DFT results

CsRb2TaS2Se2 [Fmm2, #42] by DFT-PBEsol -> longitudinal speed of sound in a polycrystal 2.455 km/s, transverse speed of sound in a polycrystal 1.279 km/s, elastic Debye temperature 130.7 K
Sc3PdGa5 [P-62m, #189] by DFT (LDA) (remark: doubtful: it includes the strain energy of another functional's geometry) -> energy of formation -0.8 eV/atom